the gas-phase reaction AlH2Cl → AlH2 + Cl was studied in PBE0-D3(BJ) (remark: not checked against measurements), where its bond dissociation enthalpy at 298 K equals 489.5 kJ/mol and its reaction entropy at 298 K and 1 bar equals 125 J/(mol K).
the gas-phase reaction CH3Cl → CH2Cl + H was studied in ωB97M(2)//PBE0-D3(BJ), where its bond dissociation enthalpy at 298 K equals 416.4 kJ/mol.
Within r2SCAN-D4//PBE0-D3(BJ), the gas-phase reaction LaCl2(OH) → LaCl2 + OH (remark: not checked against measurements) is found to have a bond dissociation enthalpy at 298 K of 526.3 kJ/mol.
the gas-phase reaction Hf(NMe2)3(OAc) → Hf(NMe2)3 + OAc was studied in r2SCAN-D4//PBE0-D3(BJ) (remark: not checked against measurements; the functionals disagree widely), where its bond dissociation enthalpy at 298 K equals 524.7 kJ/mol.
Within PBE0-D3(BJ), the gas-phase reaction MgCp2(OMe2) → MgCp2 + Me2O (remark: not checked against measurements) is found to have a bond dissociation enthalpy at 298 K of 16.5 kJ/mol and a reaction entropy at 298 K and 1 bar of 135 J/(mol K).
the gas-phase reaction TaF4(NEt2) → TaF3(NEt2) + F was studied in r2SCAN-D4//PBE0-D3(BJ), where its bond dissociation enthalpy at 298 K equals 589.1 kJ/mol.
Within ωB97M(2)//PBE0-D3(BJ), the gas-phase reaction Si(OMe)3(dmp) → Si(OMe)3 + dmp (dmp: 3-dimethylaminopropyl) (remark: not checked against measurements) is found to have a bond dissociation enthalpy at 298 K of 400.4 kJ/mol.
the gas-phase reaction HfF(NMe2)3 → HfF(NMe2)2 + NMe2 was studied in r2SCAN-D4//PBE0-D3(BJ) (remark: not checked against measurements), where its bond dissociation enthalpy at 298 K equals 363.2 kJ/mol.
Within ωB97M(2)//PBE0-D3(BJ), the gas-phase reaction NH2I → NH2 + I (remark: not checked against measurements) is found to have a bond dissociation enthalpy at 298 K of 183.4 kJ/mol.
the gas-phase reaction AlMe2(CF3) → AlMe2 + CF3 was studied in ωB97M(2)//PBE0-D3(BJ) (remark: not checked against measurements), where its bond dissociation enthalpy at 298 K equals 350.3 kJ/mol.
the gas-phase reaction IrCp(CO)(py) → IrCp(CO) + pyridine (py: pyridine) was studied in ωB97M-V//PBE0-D3(BJ) (remark: not checked against measurements; a ground state's spin is unsure), where its bond dissociation enthalpy at 298 K equals 167.3 kJ/mol, its Gibbs energy of reaction at 298 K and 1 bar equals 112 kJ/mol, its Gibbs energy of reaction at 500 K and 1 bar equals 73 kJ/mol and its Gibbs energy of reaction at 700 K and 1 bar equals 34 kJ/mol.
Within PBE0-D3(BJ), the gas-phase reaction Ti(MeCp)Me3 → Ti(MeCp)Me2 + Me is found to have a bond dissociation enthalpy at 298 K of 228.8 kJ/mol and a reaction entropy at 298 K and 1 bar of 176 J/(mol K).
the gas-phase reaction GeCl(NH2)3 → GeCl(NH2)2 + NH2 was studied in r2SCAN-D4//PBE0-D3(BJ) (remark: not checked against measurements), where its bond dissociation enthalpy at 298 K equals 336.2 kJ/mol.
Within PBE0-D3(BJ), the gas-phase reaction Zr(iBu)Cl3 → ZrCl3 + iBu (remark: not checked against measurements) is found to have a bond dissociation enthalpy at 298 K of 277.2 kJ/mol and a reaction entropy at 298 K and 1 bar of 190 J/(mol K).
Within PBE0-D3(BJ), the gas-phase reaction Rh(EtCp)(cod) → Rh(cod) + EtCp (cod: 1,5-cyclooctadiene) (remark: not checked against measurements) is found to have a bond dissociation enthalpy at 298 K of 377.4 kJ/mol and a reaction entropy at 298 K and 1 bar of 220 J/(mol K).
the gas-phase reaction Pt(triaz)2 → Pt(triaz) + triaz (triaz: 1,3-diisopropyltriazenido) was studied in ωB97M-V//PBE0-D3(BJ) (remark: not checked against measurements), where its bond dissociation enthalpy at 298 K equals 441.8 kJ/mol, its Gibbs energy of reaction at 298 K and 1 bar equals 366 kJ/mol, its Gibbs energy of reaction at 500 K and 1 bar equals 314 kJ/mol and its Gibbs energy of reaction at 700 K and 1 bar equals 264 kJ/mol.
the gas-phase reaction TiEtCl3 → TiCl3 + Et was studied in ωB97M(2)//PBE0-D3(BJ), where its bond dissociation enthalpy at 298 K equals 213.7 kJ/mol.
Within ωB97M-V//PBE0-D3(BJ), the gas-phase reaction MnCl(CO)5 → Mn(CO)5 + Cl is found to have a bond dissociation enthalpy at 298 K of 327.9 kJ/mol, a Gibbs energy of reaction at 298 K and 1 bar of 287 kJ/mol, a Gibbs energy of reaction at 500 K and 1 bar of 258 kJ/mol and a Gibbs energy of reaction at 700 K and 1 bar of 229 kJ/mol.
the gas-phase reaction ZnMe(NiPr2) → ZnMe + NiPr2 was studied in ωB97M(2)//PBE0-D3(BJ) (remark: not checked against measurements), where its bond dissociation enthalpy at 298 K equals 313.9 kJ/mol.
the gas-phase reaction Hf(MeCp)H3 → Hf(MeCp)H2 + H was studied in r2SCAN-D4//PBE0-D3(BJ) (remark: not checked against measurements), where its bond dissociation enthalpy at 298 K equals 322.1 kJ/mol.
Within ωB97M-V//PBE0-D3(BJ), the gas-phase reaction TaCl(NMe2)4 → TaCl(NMe2)3 + NMe2 (remark: not checked against measurements) is found to have a bond dissociation enthalpy at 298 K of 288.4 kJ/mol, a Gibbs energy of reaction at 298 K and 1 bar of 228 kJ/mol, a Gibbs energy of reaction at 500 K and 1 bar of 188 kJ/mol and a Gibbs energy of reaction at 700 K and 1 bar of 148 kJ/mol.
Within CCSD(T)//PBE0-D3(BJ), the gas-phase reaction MoCl → Mo + Cl is found to have a bond dissociation enthalpy at 298 K of 360.3 kJ/mol.
Within PBE0-D3(BJ), the gas-phase reaction YCp2(tBu) → YCp2 + tBu (remark: not checked against measurements) is found to have a bond dissociation enthalpy at 298 K of 223.7 kJ/mol and a reaction entropy at 298 K and 1 bar of 206 J/(mol K).
the gas-phase reaction AlH3(NMe3) → AlH2(NMe3) + H was studied in CCSD(T)//PBE0-D3(BJ) (remark: not checked against measurements), where its bond dissociation enthalpy at 298 K equals 370.2 kJ/mol.